With DFT-HSE06, we obtain for In2S3 (#160) a theoretical minimum direct band gap of 2.08 eV. Experiment gives In2S3 (β, I41/amd) a smallest direct gap of 2.03 eV (300 K, optical).

Calculations on ThLi2P2 (#164) with DFT-HSE06 yield a theoretical minimum direct band gap of 1.95 eV.

With DFT-r2SCAN, we obtain for KAlSi2O6 (P1) a theoretical minimum direct band gap of 4.98 eV.

With r²SCAN+rVV10, we obtain for Tl2TeO3 (#33) a theoretical minimum direct band gap of 2.57 eV.

Calculations on Mg7H12F2 (P2/m) with DFT-HSE06 yield a theoretical minimum direct band gap of 5.31 eV, a crystal density of 1.70 g/cm^3 and an E_compound − E_competing phases of 6 meV per atom.

With DFT-HSE06, we obtain for α-AlLiGeO4 a theoretical minimum direct band gap of 5.99 eV.

Calculations on K2In3 (I4/mmm) with DFT-HSE06 yield a theoretical minimum direct band gap of 0.74 eV.

With DFT-HSE06, we obtain for perovskite ScErO3 (remark: 4f levels left out) a theoretical minimum direct band gap of 6.43 eV.

With DFT-HSE06, we obtain for MoBi2O6 (#42) a theoretical minimum direct band gap of 3.39 eV.

Calculations on ZnGeTeO6 (#149) with DFT-HSE06 yield a theoretical minimum direct band gap of 4.07 eV.

Calculations on Ba2MgB2O6 (#166) with DFT-HSE06 yield a theoretical minimum direct band gap of 6.55 eV, a crystal density of 5.03 g/cm^3 and an E_compound − E_competing phases of -13 meV per atom.

With DFT-HSE06, we obtain for ZnTl2I4 (#4) a theoretical minimum direct band gap of 3.74 eV and a theoretical E_gap with SO coupling of 3.10 eV.